Relaxed structures from a DFT study of the etch step (*N)Si(OH)3 + H2O(g) + H2O(g) → *NH + H2O(g) + Si(OH)4(g) (H2O breaking the last Si-N back bond, with a second H2O as the proton's relay; once the site has reacted with 2 H2O; the site also has a dative bond to *NH2) on β-Si3N4(10-10) with 4.5 NH2 and 4.5 NH per nm²

They can include metastable forms, forms that only their symmetry keeps from distorting, and reference structures, such as a clean host or a free molecule. Many lattices were held, and may come from another functional. Learned potentials proposed many of the starting structures, and made any amorphous part.

A slab (31 H, 53 N and 35 Si atoms), relaxed in r2SCAN+rVV10 with the first 48 atoms held:
119
Lattice="11.5584 0 0 -1.5723 11.451 0 0 0 27.5" pbc="T T F"
H 10.957 0.417 6
H 8.768 2.325 6
H 6.58 4.234 6
H 4.391 6.142 6
H 2.203 8.051 6
H 0.014 9.96 6
H 4.838 0.961 7.159
H 2.649 2.869 7.159
H 0.461 4.778 7.159
H 9.831 6.686 7.159
H 7.642 8.595 7.159
H 5.454 10.504 7.159
Si 10.872 0.317 7.477
Si 8.683 2.225 7.477
Si 6.495 4.134 7.477
Si 4.306 6.042 7.477
Si 2.118 7.951 7.477
Si -0.071 9.859 7.477
N 5.232 0.477 7.955
N 9.247 0.663 7.975
N 3.044 2.386 7.955
N 7.058 2.571 7.975
N 0.855 4.294 7.955
N 4.87 4.48 7.975
N 10.225 6.203 7.955
N 2.681 6.388 7.975
N 8.037 8.111 7.955
N 0.493 8.297 7.975
N 5.848 10.02 7.955
N 9.863 10.205 7.975
N 0.355 1.511 8.179
N 9.725 3.42 8.179
N 7.536 5.328 8.179
N 5.348 7.237 8.179
N 3.159 9.145 8.179
N 0.971 11.054 8.179
Si 1.998 1.187 8.629
Si -0.191 3.095 8.629
Si 9.18 5.003 8.629
Si 6.991 6.912 8.629
Si 4.803 8.82 8.629
Si 2.614 10.729 8.629
Si 6.138 1.516 8.997
Si 3.95 3.425 8.997
Si 1.761 5.333 8.997
Si -0.427 7.242 8.997
Si 8.943 9.15 8.997
Si 6.754 11.059 8.997
N 7.258 0.607 9.94
N 5.064 2.51 9.937
N 2.873 4.413 9.94
N 0.687 6.321 9.941
N 10.05 8.232 9.943
N 7.864 10.141 9.943
N 2.124 1.274 10.356
N -0.07 3.164 10.364
N 9.299 5.079 10.363
N 7.102 6.985 10.367
N 4.92 8.891 10.363
N 2.757 10.815 10.363
Si 3.271 0.389 11.298
Si 1.045 2.241 11.326
Si 10.415 4.151 11.314
Si 8.22 6.062 11.316
Si 6.03 7.968 11.329
Si 3.909 9.932 11.315
Si 7.402 0.763 11.663
Si 5.214 2.657 11.655
Si 3.002 4.541 11.659
Si 0.799 6.434 11.67
Si 10.152 8.341 11.673
Si 7.981 10.279 11.667
H 0.863 8.717 11.948
N 9.026 0.409 12.141
N 6.844 2.337 12.115
N 4.636 4.219 12.13
N 2.45 6.128 12.117
N 9.608 9.92 12.144
N 0.204 7.971 12.168
N 4.196 1.442 12.284
N 1.959 3.332 12.3
N -0.239 5.228 12.312
N 9.116 7.135 12.323
N 6.938 9.06 12.311
N 4.8 11.006 12.319
N 0.153 1.203 12.397
N 9.53 3.127 12.388
N 7.34 5.035 12.396
N 5.153 6.925 12.412
N 0.755 10.903 12.381
N 3.155 8.897 12.484
Si -0.875 11.074 12.844
Si 10.095 1.569 12.9
Si 7.911 3.465 12.867
Si 5.711 5.354 12.862
Si 3.513 7.263 12.86
H 1.257 10.29 13.007
H 5.289 10.473 13.032
H 0.133 4.754 13.128
H 9.55 6.637 13.094
H 7.358 8.579 13.1
H 4.508 1.044 13.16
H 2.292 2.911 13.159
H 2.98 9.391 13.352
N -0.948 10.764 14.541
N 10.121 1.482 14.61
N 7.852 3.188 14.562
N 5.623 5.085 14.571
N 3.289 7.028 14.559
H 4.706 5.32 14.941
H 2.343 6.866 14.874
H -1.311 9.876 14.852
H 10.704 0.733 14.971
H 6.969 3.455 14.986
H 9.22 1.521 15.068
H 8.626 3.567 15.094
H 6.313 5.608 15.1
H 3.788 7.607 15.221
H -0.236 11.112 15.166

A slab (31 H, 53 N and 35 Si atoms), relaxed in r2SCAN+rVV10 with the first 48 atoms held:
119
Lattice="11.5584 0 0 -1.5723 11.451 0 0 0 27.5" pbc="T T F"
H 10.957 0.417 6
H 8.768 2.325 6
H 6.58 4.234 6
H 4.391 6.142 6
H 2.203 8.051 6
H 0.014 9.96 6
H 4.838 0.961 7.159
H 2.649 2.869 7.159
H 0.461 4.778 7.159
H 9.831 6.686 7.159
H 7.642 8.595 7.159
H 5.454 10.504 7.159
Si 10.872 0.317 7.477
Si 8.683 2.225 7.477
Si 6.495 4.134 7.477
Si 4.306 6.042 7.477
Si 2.118 7.951 7.477
Si -0.071 9.859 7.477
N 5.232 0.477 7.955
N 9.247 0.663 7.975
N 3.044 2.386 7.955
N 7.058 2.571 7.975
N 0.855 4.294 7.955
N 4.87 4.48 7.975
N 10.225 6.203 7.955
N 2.681 6.388 7.975
N 8.037 8.111 7.955
N 0.493 8.297 7.975
N 5.848 10.02 7.955
N 9.863 10.205 7.975
N 0.355 1.511 8.179
N 9.725 3.42 8.179
N 7.536 5.328 8.179
N 5.348 7.237 8.179
N 3.159 9.145 8.179
N 0.971 11.054 8.179
Si 1.998 1.187 8.629
Si -0.191 3.095 8.629
Si 9.18 5.003 8.629
Si 6.991 6.912 8.629
Si 4.803 8.82 8.629
Si 2.614 10.729 8.629
Si 6.138 1.516 8.997
Si 3.95 3.425 8.997
Si 1.761 5.333 8.997
Si -0.427 7.242 8.997
Si 8.943 9.15 8.997
Si 6.754 11.059 8.997
N 7.254 0.606 9.937
N 5.067 2.513 9.938
N 2.876 4.416 9.94
N 0.688 6.32 9.938
N 10.049 8.234 9.946
N 7.863 10.139 9.942
N 2.129 1.277 10.356
N -0.066 3.169 10.364
N 9.3 5.079 10.365
N 7.102 6.983 10.367
N 4.92 8.891 10.362
N 2.756 10.815 10.363
Si 3.269 0.386 11.3
Si 1.05 2.246 11.323
Si 10.421 4.156 11.316
Si 8.227 6.066 11.318
Si 6.032 7.969 11.328
Si 3.906 9.93 11.313
Si 7.392 0.761 11.656
Si 5.213 2.658 11.656
Si 3.004 4.543 11.66
Si 0.8 6.439 11.667
Si 10.158 8.353 11.681
Si 7.983 10.274 11.667
H 0.872 8.721 11.945
N 9.014 0.406 12.123
N 6.845 2.336 12.117
N 4.638 4.219 12.136
N 2.451 6.128 12.116
N 0.211 7.975 12.158
N 9.609 9.935 12.152
N 4.195 1.442 12.29
N 1.965 3.33 12.309
N -0.23 5.228 12.313
N 9.118 7.144 12.317
N 6.932 9.064 12.312
N 4.791 11.009 12.318
N 0.155 1.212 12.392
N 9.543 3.125 12.399
N 7.349 5.037 12.404
N 5.155 6.925 12.411
N 0.757 10.9 12.381
N 3.154 8.894 12.479
Si 10.091 1.541 12.861
Si 7.916 3.463 12.865
Si 5.715 5.357 12.864
Si 3.514 7.263 12.858
Si -0.866 11.078 12.871
H 1.252 10.279 13.007
H 5.28 10.478 13.033
H 4.539 1.014 13.14
H 2.368 2.859 13.112
H 0.165 4.749 13.114
H 9.487 6.698 13.148
H 7.334 8.598 13.118
H 2.96 9.388 13.344
N 10.038 1.223 14.555
N 7.84 3.178 14.568
N 5.626 5.1 14.575
N 3.294 7.034 14.56
N -0.796 10.713 14.551
H 4.709 5.347 14.941
H 2.336 6.925 14.868
H 9.146 1.461 14.977
H 6.933 3.43 14.954
H 9.869 10.717 15.027
H 10.787 1.634 15.099
H 8.559 3.654 15.101
H 6.318 5.625 15.1
H -0.133 11.248 15.097
H 3.796 7.632 15.203

A slab (37 H, 53 N, 5 O and 36 Si atoms), relaxed in r2SCAN+rVV10 with the first 48 atoms held:
131
Lattice="11.5584 0 0 -1.5723 11.451 0 0 0 27.5" pbc="T T F"
H 10.957 0.417 6
H 8.768 2.325 6
H 6.58 4.234 6
H 4.391 6.142 6
H 2.203 8.051 6
H 0.014 9.96 6
H 4.838 0.961 7.159
H 2.649 2.869 7.159
H 0.461 4.778 7.159
H 9.831 6.686 7.159
H 7.642 8.595 7.159
H 5.454 10.504 7.159
Si 10.872 0.317 7.477
Si 8.683 2.225 7.477
Si 6.495 4.134 7.477
Si 4.306 6.042 7.477
Si 2.118 7.951 7.477
Si -0.071 9.859 7.477
N 5.232 0.477 7.955
N 9.247 0.663 7.975
N 3.044 2.386 7.955
N 7.058 2.571 7.975
N 0.855 4.294 7.955
N 4.87 4.48 7.975
N 10.225 6.203 7.955
N 2.681 6.388 7.975
N 8.037 8.111 7.955
N 0.493 8.297 7.975
N 5.848 10.02 7.955
N 9.863 10.205 7.975
N 0.355 1.511 8.179
N 9.725 3.42 8.179
N 7.536 5.328 8.179
N 5.348 7.237 8.179
N 3.159 9.145 8.179
N 0.971 11.054 8.179
Si 1.998 1.187 8.629
Si -0.191 3.095 8.629
Si 9.18 5.003 8.629
Si 6.991 6.912 8.629
Si 4.803 8.82 8.629
Si 2.614 10.729 8.629
Si 6.138 1.516 8.997
Si 3.95 3.425 8.997
Si 1.761 5.333 8.997
Si -0.427 7.242 8.997
Si 8.943 9.15 8.997
Si 6.754 11.059 8.997
N 7.26 0.606 9.923
N 5.078 2.512 9.923
N 2.878 4.409 9.943
N 0.691 6.319 9.949
N 10.051 8.233 9.942
N 7.867 10.144 9.939
N 4.93 8.905 10.35
N 2.084 1.246 10.378
N -0.098 3.177 10.359
N 9.278 5.084 10.367
N 7.091 6.989 10.37
N 2.728 10.851 10.383
Si 1.039 2.281 11.32
Si 10.415 4.184 11.32
Si 8.223 6.089 11.326
Si 6.033 7.992 11.333
Si 3.904 9.939 11.295
Si 3.257 0.402 11.371
Si 7.415 0.77 11.63
Si 5.242 2.685 11.629
Si 3.023 4.562 11.665
Si 0.83 6.464 11.681
Si 10.191 8.366 11.667
Si 7.999 10.29 11.654
N 9.036 0.425 12.114
N 6.882 2.354 12.06
N 4.679 4.242 12.103
N 2.478 6.14 12.144
N 9.656 9.973 12.104
N 0.229 8.001 12.17
H 0.909 8.761 12.169
N 4.21 1.5 12.309
N 1.99 3.338 12.276
N -0.22 5.254 12.289
N 9.129 7.18 12.3
N 6.96 9.085 12.296
N 4.816 11.026 12.257
N 0.112 1.299 12.42
N 5.155 6.975 12.446
N 3.145 8.915 12.425
N 9.532 3.192 12.452
N 7.348 5.085 12.451
N 0.809 11.065 12.656
Si -0.888 11.172 12.788
Si 10.044 1.595 12.875
Si 7.878 3.498 12.867
Si 5.691 5.409 12.882
Si 3.497 7.327 12.883
H 3.604 1.929 13.004
H 5.151 10.6 13.113
H 9.408 6.798 13.194
H 7.26 8.681 13.174
H 2.89 9.47 13.244
H 1.822 3.392 13.275
H -0.123 5.011 13.266
H 4.763 0.181 13.596
O 2.919 11.037 14.333
Si 1.196 10.988 14.435
N 7.556 3.257 14.548
N -0.794 10.961 14.55
N 9.92 1.263 14.568
N 5.399 5.217 14.588
N 3.139 7.326 14.58
H 7.324 2.312 14.845
H 9.039 0.86 14.869
H 3.693 4.414 14.935
H -1.077 10.054 14.906
H 6.015 4.487 14.955
H 2.838 6.447 14.987
H 1.827 8.862 15.018
H 0.276 0.232 15.06
O 2.748 4.173 15.091
H 5.522 6.059 15.138
H 4.414 11.442 15.15
H 10.185 2.002 15.207
H 8.189 3.678 15.216
H 3.816 7.764 15.193
O 1.113 9.509 15.165
O 2.674 0.992 15.301
H 2.732 3.239 15.337
O 6.872 0.305 15.455
H 3.576 1.22 15.551
H 6.912 0.054 16.382

A slab (37 H, 53 N, 5 O and 36 Si atoms), relaxed in r2SCAN+rVV10 with the first 48 atoms held:
131
Lattice="11.5584 0 0 -1.5723 11.451 0 0 0 27.5" pbc="T T F"
H 10.957 0.417 6
H 8.768 2.325 6
H 6.58 4.234 6
H 4.391 6.142 6
H 2.203 8.051 6
H 0.014 9.96 6
H 4.838 0.961 7.159
H 2.649 2.869 7.159
H 0.461 4.778 7.159
H 9.831 6.686 7.159
H 7.642 8.595 7.159
H 5.454 10.504 7.159
Si 10.872 0.317 7.477
Si 8.683 2.225 7.477
Si 6.495 4.134 7.477
Si 4.306 6.042 7.477
Si 2.118 7.951 7.477
Si -0.071 9.859 7.477
N 5.232 0.477 7.955
N 9.247 0.663 7.975
N 3.044 2.386 7.955
N 7.058 2.571 7.975
N 0.855 4.294 7.955
N 4.87 4.48 7.975
N 10.225 6.203 7.955
N 2.681 6.388 7.975
N 8.037 8.111 7.955
N 0.493 8.297 7.975
N 5.848 10.02 7.955
N 9.863 10.205 7.975
N 0.355 1.511 8.179
N 9.725 3.42 8.179
N 7.536 5.328 8.179
N 5.348 7.237 8.179
N 3.159 9.145 8.179
N 0.971 11.054 8.179
Si 1.998 1.187 8.629
Si -0.191 3.095 8.629
Si 9.18 5.003 8.629
Si 6.991 6.912 8.629
Si 4.803 8.82 8.629
Si 2.614 10.729 8.629
Si 6.138 1.516 8.997
Si 3.95 3.425 8.997
Si 1.761 5.333 8.997
Si -0.427 7.242 8.997
Si 8.943 9.15 8.997
Si 6.754 11.059 8.997
N 7.26 0.604 9.926
N 5.088 2.522 9.919
N 2.876 4.406 9.945
N 10.054 8.23 9.939
N 7.863 10.137 9.938
N 0.694 6.323 9.95
N 2.084 1.25 10.38
N -0.091 3.183 10.361
N 9.282 5.09 10.363
N 7.094 7.003 10.365
N 4.903 8.904 10.353
N 2.713 10.84 10.387
Si 1.043 2.288 11.325
Si 10.421 4.192 11.319
Si 8.23 6.102 11.317
Si 6.029 8.002 11.326
Si 3.894 9.943 11.314
Si 3.26 0.407 11.369
Si 7.417 0.775 11.634
Si 5.257 2.704 11.623
Si 3.033 4.577 11.663
Si 0.841 6.472 11.682
Si 10.198 8.373 11.66
Si 8.001 10.297 11.651
N 9.042 0.434 12.115
N 6.889 2.364 12.07
N 4.689 4.259 12.104
N 2.494 6.155 12.134
N 9.668 9.983 12.072
N 0.238 8.012 12.183
H 0.922 8.771 12.158
N 4.797 11.052 12.247
N 4.196 1.54 12.294
N 2.001 3.348 12.286
N -0.205 5.258 12.284
N 9.146 7.183 12.281
N 6.958 9.097 12.273
N 0.125 1.301 12.43
N 7.361 5.094 12.438
N 5.153 6.982 12.423
N 9.544 3.198 12.452
N 3.144 8.938 12.48
N 0.82 11.079 12.672
Si -0.881 11.169 12.787
Si 10.055 1.599 12.88
H 3.532 2.042 12.883
Si 7.892 3.51 12.867
Si 5.713 5.431 12.87
Si 3.512 7.338 12.908
H 9.263 6.901 13.244
H 4.937 10.781 13.212
H 1.846 3.344 13.289
H -0.179 5.056 13.273
H 6.911 8.959 13.274
H 2.848 9.484 13.288
H 4.662 0.514 13.591
Si 1.229 11.138 14.447
O 2.901 11.355 14.354
N -0.849 10.805 14.528
N 9.941 1.248 14.568
N 7.602 3.293 14.556
N 5.474 5.287 14.589
N 3.306 7.277 14.619
H -1.249 9.888 14.702
H 9.023 0.957 14.89
H 7.29 2.375 14.863
H 4.103 4.281 14.927
H 6.197 4.716 15.024
H 2.925 6.42 14.999
H 2.824 8.078 15.021
H 0.21 0.03 15.087
H 5.95 0.172 15.14
O 3.285 3.731 15.137
H 5.316 6.17 15.063
O 2.337 1.096 15.188
H 2.979 1.826 15.179
H 10.328 1.929 15.211
H 8.312 3.632 15.192
O 1.445 9.716 15.298
O 6.894 0.354 15.389
H 0.636 9.298 15.59
H 3.135 3.866 16.078
H 5.432 11.371 16.24

A slab (37 H, 53 N, 5 O and 36 Si atoms), relaxed in r2SCAN+rVV10 with the first 48 atoms held:
131
Lattice="11.5584 0 0 -1.5723 11.451 0 0 0 27.5" pbc="T T F"
H 10.957 0.417 6
H 8.768 2.325 6
H 6.58 4.234 6
H 4.391 6.142 6
H 2.203 8.051 6
H 0.014 9.96 6
H 4.838 0.961 7.159
H 2.649 2.869 7.159
H 0.461 4.778 7.159
H 9.831 6.686 7.159
H 7.642 8.595 7.159
H 5.454 10.504 7.159
Si 10.872 0.317 7.477
Si 8.683 2.225 7.477
Si 6.495 4.134 7.477
Si 4.306 6.042 7.477
Si 2.118 7.951 7.477
Si -0.071 9.859 7.477
N 5.232 0.477 7.955
N 9.247 0.663 7.975
N 3.044 2.386 7.955
N 7.058 2.571 7.975
N 0.855 4.294 7.955
N 4.87 4.48 7.975
N 10.225 6.203 7.955
N 2.681 6.388 7.975
N 8.037 8.111 7.955
N 0.493 8.297 7.975
N 5.848 10.02 7.955
N 9.863 10.205 7.975
N 0.355 1.511 8.179
N 9.725 3.42 8.179
N 7.536 5.328 8.179
N 5.348 7.237 8.179
N 3.159 9.145 8.179
N 0.971 11.054 8.179
Si 1.998 1.187 8.629
Si -0.191 3.095 8.629
Si 9.18 5.003 8.629
Si 6.991 6.912 8.629
Si 4.803 8.82 8.629
Si 2.614 10.729 8.629
Si 6.138 1.516 8.997
Si 3.95 3.425 8.997
Si 1.761 5.333 8.997
Si -0.427 7.242 8.997
Si 8.943 9.15 8.997
Si 6.754 11.059 8.997
N 7.251 0.6 9.937
N 5.086 2.524 9.913
N 2.87 4.401 9.943
N 0.694 6.327 9.947
N 10.054 8.233 9.936
N 7.866 10.142 9.936
N 2.076 1.228 10.373
N -0.082 3.172 10.363
N 9.298 5.09 10.366
N 7.107 7.001 10.365
N 4.927 8.917 10.358
N 2.712 10.83 10.384
Si 1.043 2.265 11.329
Si 10.423 4.174 11.32
Si 8.231 6.088 11.318
Si 6.034 7.99 11.323
Si 3.874 9.925 11.306
Si 3.26 0.416 11.363
Si 5.25 2.707 11.615
Si 8.005 10.287 11.648
Si 7.386 0.76 11.655
Si 3.021 4.539 11.667
Si 0.831 6.45 11.68
Si 10.184 8.358 11.658
N 9.015 0.407 12.12
N 6.873 2.348 12.097
N 4.682 4.255 12.101
N 2.474 6.114 12.137
H 0.895 8.754 12.069
N 9.666 9.966 12.078
N 4.22 1.527 12.215
N 0.224 7.993 12.178
N 1.968 3.338 12.293
N -0.233 5.255 12.312
N 9.133 7.171 12.312
N 6.961 9.081 12.296
N 4.782 10.999 12.328
N 0.117 1.268 12.424
N 9.539 3.165 12.428
N 7.354 5.068 12.412
N 5.148 6.964 12.399
N 3.11 8.877 12.42
N 0.838 11.071 12.673
Si -0.874 11.147 12.807
Si 10.046 1.571 12.876
Si 7.896 3.495 12.869
Si 5.714 5.416 12.863
Si 3.505 7.295 12.882
H 5.324 10.426 12.974
H 9.541 6.689 13.105
H 4.132 1.523 13.222
H 0.11 4.812 13.155
H 7.273 8.661 13.163
H 2.597 9.334 13.166
H 2.106 3.093 13.27
H 3.518 11.283 13.596
Si 1.301 11.083 14.418
O 2.964 11.381 14.408
N -0.851 10.773 14.534
N 9.927 1.231 14.561
N 7.647 3.331 14.566
N 5.492 5.275 14.581
N 3.305 7.23 14.591
H -1.314 9.892 14.733
H 9.014 0.936 14.895
H 7.335 2.431 14.926
H 4.175 4.176 14.911
H 6.246 4.755 15.027
H 5.256 6.146 15.048
H 2.852 6.406 14.964
H 2.914 8.065 15.018
H 0.287 0.032 15.115
O 3.39 3.583 15.123
O 1.474 9.582 15.121
H 10.319 1.909 15.203
H 8.378 3.693 15.165
H 0.666 9.068 15.167
H 5.996 0.333 15.282
O 2.418 0.971 15.272
H 3.048 1.712 15.252
O 6.906 0.552 15.594
H 3.178 3.783 16.041
H 6.949 0.189 16.483
